crystal, symmetry, method, result
majindeite (Mg2Mo3O8), -, Boltzmann equation in r²SCAN+U, "wave-like tunneling fraction of the lattice thermal conductivity at 300 K from the Boltzmann transport equation with r2SCAN+U 1.97 %; ratio of maximum to minimum directional lattice thermal conductivity at 300 K from the Boltzmann transport equation with r2SCAN+U 1.90; minimum over directions of the lattice thermal conductivity κ_l at 300 K from Boltzmann transport using r2SCAN with a Hubbard U correction 12.02 W/(m K); average phonon linewidth-to-frequency ratio at 300 K from the Boltzmann transport equation with r2SCAN+U 0.80 %; isotropically averaged lattice contribution to the thermal conductivity at 300 K (DFT+U, r2SCAN functional) 19.2 W/(m K)"
Lu2MnO6Ti, P2_1/c, Boltzmann equation in r²SCAN+U, wave-like tunneling fraction of the lattice thermal conductivity at 300 K from the Boltzmann transport equation with r2SCAN+U 24.00 %; average phonon linewidth-to-frequency ratio at 300 K from the Boltzmann transport equation with r2SCAN+U 4.60 %
Sm2MnTiO6, P21/c, Boltzmann equation in r²SCAN+U, wave-like tunneling fraction of the lattice thermal conductivity at 300 K from the Boltzmann transport equation with r2SCAN+U 12.16 %; average phonon linewidth-to-frequency ratio at 300 K from the Boltzmann transport equation with r2SCAN+U 3.20 %
double perovskite CaMnO6Ti2, P4_2mc, Boltzmann equation in r²SCAN+U, wave-like tunneling fraction of the lattice thermal conductivity at 300 K from the Boltzmann transport equation with r2SCAN+U 33.65 %; average phonon linewidth-to-frequency ratio at 300 K from the Boltzmann transport equation with r2SCAN+U 3.26 %